Computed values

formula	space group	system	theory	remark	theoretical bandgap energy [eV]	lab value
rhombohedral ScTaP₂	No. 166	-	r2SCAN	-	0.00	-
monoclinic NiW₃B₄	No. 8	-	HISS	-	0.00	-
trigonal RbLiZnO₂	No. 156	on the lattice of KLiZnO2	DD-r2SCANH	-	4.95	-
Cd3ZnSe4	I-42m	-	HSE06	-	1.63	-
monoclinic CdZn₂HgSeTe₃	No. 8	+1% biaxial strain in the (001) plane	r2SCAN	-	0.73	-
monoclinic LuWO₄	No. 13	+2.4% biaxial strain in the (010) plane	HSE06	-	0.00	-
tetragonal Li₂HgBr₄	No. 121	at 1.5 GPa	HSE06	-	3.32	-
cubic BeO (beryllia)	No. 216	+1.5% biaxial strain in the (001) plane	HSE06	-	8.40	unstrained BeO (P63mc): band gap = 10.6 eV
PbTiO3	Imma	-	HSE06	-	3.00	-
orthorhombic BaCd₂Ge₂	No. 69	-	HSE06	-	0.00	-
cubic Mg₆TiO₈	No. 225	+0.75% uniaxial strain along [001]	r2SCAN+rVV10	-	4.08	-
orthorhombic SrCaNb₂B₈	No. 71	-	LDA	-	0.00	-
rhombohedral InSbGeTe₄	No. 160	+2% biaxial strain in the (0001) plane, other dimensions held	HSE06	-	0.58	-
cubic RhTi₃	No. 221	on the lattice of RhAl3	LDA	-	0.00	-
trigonal Pd₉InSb₂	No. 164	+6.75% shear strain between [0001] and [1-100]	rev-vdW-DF2	-	0.00	-
monoclinic CdIn₂S₂Se₂	No. 5	-	HSE06	-	2.15	CdIn2S2Se2 (phase not stated): band gap = 1.95 eV (298 K)
TaZrWSi6	Fmm2	-	v2-sregTM	-	0.00	-
rhombohedral Sn₄SSe₂Te	No. 160	on the lattice of Pb4SSe2Te	HSE06	-	0.51	-
Na2LiH3I2ClBr3	P1	-	HSE06	-	4.91	-
monoclinic Ag₂Ga₂TeSe₃	No. 5	-	HSE12s	-	1.45	-
monoclinic SrN₃I	No. 11	-	DD-r2SCANH	-	5.25	-
tetragonal MgCd₂HgSe₄	No. 121	-2.4% biaxial strain in the (001) plane	HSE06	-	1.54	-
L10 VPt	-	+2% uniaxial strain along [001]	r2SCAN	-	0.00	-
orthorhombic HfCu₃Se₂S₂	No. 35	-	HSEsol	doubtful: it relaxed to a cell whose proportions differ from the given one's by over 8%	0.00	-
tetragonal Cu₂CdI₄	No. 121	-	r2SCAN	-	1.70	-
Hf2GaN	P63/mmc	+0.5% uniaxial strain along [1-100]	HISS	-	0.00	-
orthorhombic Zr₂Si₃	No. 43	-	HSE06	-	0.00	-
tetragonal WZnAl₂	No. 119	-	optPBE-vdW	-	0.00	-
tetragonal PtZnAg₂	No. 99	-	HSE06	-	0.00	-
Ag5Al	P4/mmm	+1.5% uniaxial strain along [100]	HSE06	-	0.00	-
monoclinic Ca₃IrC₄	No. 12	-	PBEsol	-	0.00	-
V2MoTe6	C2/m	-	HSE06	-	0.00	-